Calculated properties

HfF₄(100), reaction Hf(HCOO)* + F* + HCOOH(g) → Hf(HCOO)2* + HF(g) at a top Hf atom (originally bonded to 6 F), surface area of 1.52 nm² per cell | RPBE//r2SCAN+rVV10 (remark: not checked against measurements) | reaction energy ΔE for taking up the ligand 0.32 eV
a-AlF₃, reaction Al(C2H5)* + F* + Zn(C2H5)2(g) → Al(C2H5)2* + ZnF(C2H5)(g) at a top Al atom (originally bonded to 5 F), surface area of 1.39 nm² per cell | ωB97M-V//r2SCAN+rVV10 (remark: not checked against measurements; a state may be metastable; one site of one small amorphous model) | reaction energy ΔE for taking up the ligand 1.84 eV
(100) crystal face of the δ form of ZnCl₂, reaction Zn(C2H5)* + Cl* + C2H6(g) → Zn(C2H5)2* + HCl(g) at a top Zn atom (originally bonded to 4 Cl), surface area of 1.82 nm² per cell | HSE06-D3(BJ)//r2SCAN+rVV10 (remark: not checked against measurements; a state may be metastable) | reaction energy ΔE for taking up the ligand 2.20 eV
LaCl₃(101̄0), reaction La* + PMe3(g) → La(PMe3)* at a top La atom (originally bonded to 8 Cl), surface area of 1.96 nm² per cell | RPBE//r2SCAN+rVV10 (remark: not checked against measurements) | reaction energy ΔE for taking up the ligand -0.40 eV
SnO₂ (rutile, P4₂/mnm, clean (110) surface), reaction Sn* + CH3OH(g) → Sn(OCH3)* + H* (on O) at a top Sn atom (originally bonded to 5 O), surface area of 1.29 nm² per cell | ωB97M-V//r2SCAN+rVV10 (remark: not checked against measurements; sensitive to the slab's thickness) | reaction energy ΔE for taking up the ligand -2.11 eV
pristine monoclinic ZrO₂(1̄11), reaction Zr* + Hdmae(g) → Zr(dmae)* + H* (on O) (dmae = 2-dimethylaminoethoxide) at a top Zr atom (originally bonded to 6 O), surface area of 1.33 nm² per cell | r2SCAN+rVV10 (remark: not checked against measurements) | reaction energy ΔE for taking up the ligand -2.69 eV
beta-ZrF₄ (1̄11), reaction Zr* + F* + Sn(acac)2(g) → Zr(acac)* + SnF(acac)(g) at a top Zr atom (originally bonded to 6 F), surface area of 1.80 nm² per cell | ωB97M-V//r2SCAN+rVV10 (remark: not checked against measurements) | reaction energy ΔE for taking up the ligand -0.63 eV
BaF₂(111), reaction Ba* + F* + HI(g) → BaI* + HF(g) at a top Ba atom (originally bonded to 7 F), surface area of 1.48 nm² per cell | HSE06-D3(BJ)//r2SCAN+rVV10 (remark: not checked against measurements) | reaction energy ΔE for taking up the ligand -0.64 eV
MgCl₂(101̄4), reaction Mg* + Cl* + Hhfac(g) → Mg(hfac)* + HCl(g) at a top Mg atom (originally bonded to 5 Cl), surface area of 1.56 nm² per cell | ωB97M-V//r2SCAN+rVV10 (remark: not checked against measurements) | reaction energy ΔE for taking up the ligand -0.02 eV
amorphous HfF4, reaction Hf* + F* + C2H6(g) → Hf(C2H5)* + HF(g) at a top Hf atom (originally bonded to 6 F), 1.39 nm² cell | rev-vdW-DF2//r2SCAN+rVV10 (remark: not checked against measurements; one site of one small amorphous model) | reaction energy ΔE for taking up the ligand 2.25 eV
five-coordinate site of ScF₃(100), reaction Sc* + F* + HI(g) → ScI* + HF(g) at a top Sc atom (originally bonded to 5 F), surface area of 1.62 nm² per cell | HSE06-D3(BJ)//r2SCAN+rVV10 (remark: not checked against measurements) | reaction energy ΔE for taking up the ligand -0.10 eV
fluorinated wurtzite ZnO(10-10), with 11.9 F per nm², reaction Zn* + F* + CH3SH(g) → Zn(SCH3)* + HF(g) at a top Zn atom (originally bonded to 4 F and 1 O), 1.34 nm² cell | r2SCAN+rVV10 (remark: not checked against measurements; the surface is metastable, as it has a lower form) | reaction energy ΔE for taking up the ligand -0.66 eV